Formula  System  Theory  Remark  C_Q(⁶⁷Zn) [MHz]  Quadrupolar asymmetry
amorphous InGaZnO4 generated with a cooling rate of 3 K/ps  Zn atom (bonded to 4 O; 3.35 Å from the defect) at an O vacancy (charge 0; the missing O was bonded to 2 In and 1 Zn; nearest metals In at 1.8 Å, In at 1.9 Å, Zn at 2.0 Å, Ga at 3.0 Å and Zn at 3.4 Å)  r2SCAN meta-GGA  such values missed their lab check; a learned potential made the glass  27.8  0.85